First-principles data

With r²SCAN, we obtain for LuAuIn (P$\bar{6}$2m, no. 189) a CIE 1976 lightness of 80, an a* value of -2, a CIELAB yellow-blue coordinate b* of 10 and a chroma in the CIE L*a*b* colour space of 10.

With r2SCAN+rVV10, we obtain for Y6Te3Se2 (R-3m) a D(E$_F$) of 0.42 per eV per atom.

With r²SCAN, we obtain for Ba$_2$Pt$_6$GaSi (R$\bar{3}$m, no. 166) a CIE 1976 lightness of 76, an a* value of 2, a CIELAB yellow-blue coordinate b* of -3 and a chroma in the CIE L*a*b* colour space of 3.

With r²SCAN, we obtain for CaCr2P2 (I4/mmm) an interband contribution to ε$_2$ at 0.5 eV of 29, an interband contribution to ε$_2$ at 0.75 eV of 16, an interband contribution to ε$_2$ at 1 eV of 11, an interband contribution to ε$_2$ at 1.25 eV of 13, an interband contribution to ε$_2$ at 1.5 eV of 14 and an interband contribution to ε$_2$ at 2 eV of 12.

Calculations on Fe2IrO6 (Pnnm) with r2SCAN+U yield an average Fe Bader charge of 1.96 e, an average Ir Bader charge of 2.26 e and an average O Bader charge of -1.03 e.

Calculations on MgAg$_8$Ga$_2$ (C2/m, no. 12) with r²SCAN yield a modulus of rigidity (G) of 25.5 GPa, a Young's modulus of elasticity of 70.1 GPa, a Poisson ratio (ν) of 0.38, a calculated density of 9.08 g cm⁻³, a bulk modulus of 93.7 GPa and an A$_U$ of 2.9.

Calculations on ZnInGa$_5$ (P4/mmm, no. 123) with r²SCAN yield a single-crystal elastic constant C11 of 74.6 GPa, a single-crystal elastic constant C12 of 42.2 GPa, a single-crystal elastic constant C13 of 42.5 GPa, a single-crystal elastic constant C33 of 76.3 GPa, a single-crystal elastic constant C44 of 5.5 GPa and a single-crystal elastic constant C66 of 5.3 GPa.

Calculations on Y2CoGe3 (Pmm2) with r²SCAN yield a V$_{zz}$(Co) of 9.22 ×10²¹ V/m², an EFG asymmetry (Co) of 0.65, a modulus of the cobalt nuclear quadrupole coupling e²Qq/h of 93.7 MHz and a highest NQR transition frequency for Co of 19.2 MHz.

With r²SCAN, we obtain for SrMgPd$_2$Ga$_4$ (R$\bar{3}$m, no. 166) a reflectance dip wavelength of 470 nm and a R$_{min}$ at the reflectivity dip of 40 %.

With r2SCAN+rVV10 shifted to the HSE06 gap, we obtain for PuBr4 (C2/c) a static refractive index n(0) of 2.14, a clamped-ion dielectric permittivity ε(∞) of 4.57, an index of refraction at 589 nm of 2.25, a long-wavelength refractive-index anisotropy of 0.221, a double refraction for 589 nm light of 0.295 and a direct absorption onset at α = 1 μm⁻¹ of 1.62 eV.

Calculations on Ba2MgAl3Sn4 (P-4m2) with r²SCAN yield an atomic volume of 28.0 Å³ per atom.

With r²SCAN, we obtain for NbV$_2$Al (P4/mmm, no. 123) a highest spin moment in any atom-centred sphere of 1.94 Bohr magnetons and an energy change from the most favourable altermagnetic order to the most favourable competing order of -208 meV per magnetic atom.